First-principles data

Crystal	Symmetry	Functional	Remark	Optical absorption edge at 1 μm⁻¹ (direct transitions only) [eV]	Calculated energy difference ΔE (absorption onset minus band gap) [eV]	Optical absorption edge at 10 μm⁻¹ (direct transitions only) [eV]	589 nm absorption coefficient due to k-conserving transitions [per μm]	Photovoltaic efficiency limit of a 0.5 μm film from direct optical transitions [%]
MgMnO(PO4)	Cc	r²SCAN+U shifted to the HSE06 gap	-	3.62	0.63	4.28	0.00	0.8
La4Ge3S12	R3c, rhombohedral	r²SCAN shifted to the HSE06 gap	-	3.15	0.14	3.77	0.00	2.9
green phase BaHo2CuO5	-	r²SCAN shifted to the HSE06 gap	4f levels left out	3.76	0.01	3.81	0.00	0.4
TmScGe2O7	C2, monoclinic	r²SCAN shifted to the HSE06 gap	4f levels left out	6.04	0.06	6.79	0.00	0.0